{"formula": "diffusion of the pair of substitutional Mn and a vacancy on Al sites along the Σ5 (310)[001] symmetric tilt grain boundary in CsCl-type IrAl", "xc": "RPBE", "remark": "not checked against measurements", "defect segregation energy, E_seg, from the IrAl bulk to the boundary (negative for attraction) [eV]": 0.38}